Simulation summary

ordered SnS$_{1.5}$Te$_{0.5}$ in No. 44, (110)-oriented surface, d$_{slab}$ = 10.9 Å by revPBE+D3(BJ) (remark: doubtful: it includes the strain energy of another functional's geometry) => surface formation energy 0.5 J/m^2
PtNiSi2 in Pmc21 by MACE-MPA-0 (machine-learned potential) => V/N 14 Å3/atom
AlN (aluminium nitride), (10$\bar{1}$0)-oriented surface, d$_{slab}$ = 10.8 Å by LAK => electron affinity 2.8 eV; vs expt.: AlN (P63mc): electron affinity 1.9 eV
Janus PtSSe in P3m1, sheet, 4 layers by DFT-r2SCAN (remark: doubtful) => density of states within about 0.2 eV of the Fermi energy 0.134 states/eV per atom
Nb$_{2}$O$_{5}$ (diniobium pentoxide) in No. 55 by MACE-MPA-0 (machine-learned potential) => heat of formation -2.7 eV per atom; vs expt.: Nb2O5 (α, P2/m): formation enthalpy -1899.5 kJ/mol, or -2.8125 eV/atom (298 K)
ordered Ga$_{0.6}$Al$_{0.4}$As$_{0.8}$Sb$_{0.2}$ in No. 8, P incorporated on the As sublattice ($\mathrm{P_{As}}$) (site 2 of 4), 1 in every 12 substituted by SCAN (remark: doubtful: it includes the strain energy of another functional's geometry) => ΔE$_{sub}$ -0.1 eV
ordered Ta$_{0.5}$Nb$_{0.5}$WTe$_{4}$ in No. 6 by DFT-PBE (remark: doubtful: it includes the strain energy of another functional's geometry) => alloy formation enthalpy from the Pmn21 parent compounds NbWTe$_{4}$ and TaWTe$_{4}$ 0.061 meV/atom
demicheleite-(Br) (BiSBr) in Pnma by r²SCAN+D4 => theoretical max. energy gap near E$_{F}$ 2.333 eV, theoretical HOMO-LUMO gap 2.333 eV; vs expt.: optical gap 1.96 eV (optical absorption)
GeSi5N8 in Pm, neutral N vacancy (site 1 of 8), 28-atom cell by DFT-PBE (remark: doubtful) => theoretical max. energy gap near E$_{F}$ 1.428 eV
Na6ZnSn2 in C2/m, Sb substituting for Sn, 25% Sb by DFT-r2SCAN => a-axis lattice constant 9.964 angstrom, b lattice parameter 5.419 angstrom, c-axis length 9.349 angstrom, mean distance between the dopant and the closest atom 2.619 angstrom, volumetric strain based on volume per atom -0.879 %
TiGaCl$_{6}$ (titanium gallium chloride) in No. 146, two-dimensional crystal, 1 monolayer by DFT-PBEsol => VBM depth below vacuum 5.6 eV
intermetallic Ti$_{3}$Pt in No. 223, neutral interstitial H ($\mathrm{H_{i}}$), 32-atom supercell by DFT-PBE => density of states within about 0.4 eV of the Fermi energy 1.115 states/eV per atom
Al1 As1 Ga1 N1 in No. 160, (11$\bar{2}$0)-oriented surface, d$_{slab}$ = 7.1 Å by PW91 => VBM depth below vacuum 4.9 eV
Al1 As1 Ga2 Sb2 in No. 156, (11$\bar{2}$0)-oriented surface, d$_{slab}$ = 4.2 Å by SCAN => electron affinity 3.7 eV
Ge1 N4 Si2 in No. 9, neutral Si monovacancy ($\mathrm{V_{Si}}$) (site 1 of 2), 28-atom supercell by SCAN => net magnetic moment of the simulation cell (spin only) 4 μB, highest spin moment of any atom 0.541 μB
S2 Sc2 Se1, two-dimensional crystal by DFT-PBE (remark: doubtful) => VBM depth below vacuum 6.5 eV
zinc blende boron monophosphide, (110)-oriented surface, d$_{slab}$ = 6.4 Å by PBE+D3(BJ) => electron affinity 5.2 eV
InP (indium monophosphide), (110)-oriented surface, d$_{slab}$ = 6.3 Å by revPBE => theoretical bandgap 0.8 eV; vs expt.: bulk InP (zinc blende, F-43m): band gap 1.34 eV (300 K)
Al1 As2 Ga2 Sb1 in No. 119, (100)-oriented surface, d$_{slab}$ = 8.4 Å by DFT-PBEsol => electron affinity 4.1 eV
intermetallic Au$_{3}$In in No. 139, (100)-oriented surface, d$_{slab}$ = 8.3 Å by DFT-PBE (remark: doubtful) => density of states within about 0.2 eV of the Fermi energy 0.339 states/eV per atom
intermetallic AuAg$_{2}$ in No. 164 by DFT-PBEsol => density of states within about 0.2 eV of the Fermi energy 0.278 states/eV per atom, average v$_{F}$ 12.76 10⁵ m/s
ordered SrHf$_{0.5}$Zr$_{0.5}$O$_{3}$ in No. 127, neutral Hf monovacancy ($\mathrm{V_{Hf}}$), 40-atom supercell by DFT-PBE => theoretical max. energy gap near E$_{F}$ 3.597 eV, theoretical HOMO-LUMO gap 0.000 eV
ordered Ga$_{0.5}$Al$_{0.5}$N in No. 166 by DFT-PBEsol => static k value 30
LaIrP in I41md, (110) surface, 4.4 Å film by PET-OMAD-S (machine-learned potential) => surface formation energy 1.2 J/m^2
FeCoSi$_{2}$ (iron cobalt silicide) in No. 4 by PET-OMat-S (machine-learned potential) => heat of formation -0.6 eV per atom
ordered MoS$_{0.75}$SeTe$_{0.25}$ in No. 156, neutral antisite Mo on the S sublattice ($\mathrm{Mo_{S}}$) (site 1 of 3), 36-atom supercell by rev-vdW-DF2 => average nearest-neighbor outward relaxation at the defect site -0.234 angstrom, largest host-atom relaxation distance 0.324 angstrom
SrCa$_{2}$F$_{6}$ (strontium calcium fluoride) in No. 139, neutral Sr monovacancy ($\mathrm{V_{Sr}}$), 36-atom supercell, referenced to the pure elements by DFT (LDA) (remark: doubtful: it includes the strain energy of another functional's geometry) => formation energy E$_{f}$ 15.1 eV
Mo$_{3}$CrN$_{4}$ (molybdenum chromium nitride) in No. 187 by PET-OMat-S (machine-learned potential) => lowest zone-centre optic mode frequency (negative when imaginary) 103.9 1/cm
PdNi3 in Pmmm by DFT-PBEsol => lowest zone-centre optic mode frequency (negative when imaginary) 125.4 1/cm
KNaPdH4 in I-4m2 by WC (remark: doubtful: it includes the strain energy of another functional's geometry) => alloy formation enthalpy from the I4/mmm parent compounds Na$_{2}$PdH$_{4}$ and K$_{2}$PdH$_{4}$ 24.74 meV/atom
Cu3 S3 Se1 V1 in No. 160 by PET-OMat-S (machine-learned potential) => heat of formation -0.6 eV per atom
ordered Zn$_{0.5}$Cd$_{0.5}$Cr$_{2}$S$_{4}$ in No. 216 by BLYP (remark: doubtful: it includes the strain energy of another functional's geometry) => alloy formation enthalpy from the Fd$\bar{3}$m parent compounds ZnCr$_{2}$S$_{4}$ and CdCr$_{2}$S$_{4}$ 5.962 meV/atom